* hafnium oxide (HfO₂) in C2/m, No. 12: PBE0 computed Eg 7.33 eV [experiment: HfO2 (phase not stated): band gap = 5.6 eV]
* Zn₃SeTe₂ in P3m1, No. 156: HSE06@PBE computed Eg 1.32 eV
* NbMo₃S₈ in P-6m2, No. 187, (0001) biaxial strain, ε = -3%: PBE+D3(BJ) computed Eg 0.00 eV
* fluorite-type lead fluoride, sheared by +4.5% between the [110] and [001] axes: DFT (r2SCAN) computed Eg 4.92 eV [experiment: unstrained PbF2 (cubic, Fm-3m): band gap = 5.0 eV]
* Al₆PAs₃Sb₂ in Cm, No. 8: DFT-LDA computed Eg 0.80 eV
* Sc₂GaN₃ in P-3m1, No. 164, (0001) biaxial strain, ε = -0.5%: hybrid DFT (HSE06) computed Eg 1.88 eV
* CsBa₂PBr₂ in P-6m2, No. 187: GW (G0W0 from LDA) computed Eg 2.08 eV
* Sr2ZrTiO6 in P4/mmm: DFT (PBE) computed Eg 1.79 eV
* HfZrSi₂O₈ in P1, No. 1: r2SCAN0 computed Eg 7.36 eV
* In₅ScN₆ in Cm, No. 8: DFT (PBE) computed Eg 0.38 eV
* Ca₃LaTa₃O₁₂ in R3m, No. 160: HSE06@PBE computed Eg 4.92 eV
* Zn₃S₂Se in P3m1, No. 156, under 6 GPa: HSE06@PBE computed Eg 3.01 eV